We ran PBEsol + Boltzmann transport with a constant mean free path on cubic Nb3Al2C in P4132 (r²SCAN geometry) (remark: not checked against measurements) and found that its transverse Lorentz-force magnetoresistance Δρ/ρ (mean over three axes, B × MFP = 100 T nm) is 4.4 %, its transverse Lorentz-force magnetoresistance Δρ/ρ (mean over three axes, B × MFP = 1000 T nm) is 150 %, its longitudinal orbital magnetoresistance Δρ/ρ at Bℓ = 100 T nm, averaged over three axes is 1.7 % and its longitudinal orbital magnetoresistance Δρ/ρ at Bℓ = 1000 T nm, averaged over three axes is 27 %.
When the reaction Zn-O + H2O → Zn-OH + H-O of one molecule with one Zn-O bond in Zn2SiO4 in the amorphous state (at one 1.9 Å bond picked as typical, with the attacked Zn bonded to 4 O, and the leaving O to 1 Si and 2 Zn at angles of 113° and 119° to the bond, before the molecule comes) is calculated with r2SCAN+rVV10 (remark: a learned potential made the glass), the Bader atomic charge Q of the attacked zinc centre is 1.34 e and the net Bader charge on the departing O is -1.48 e.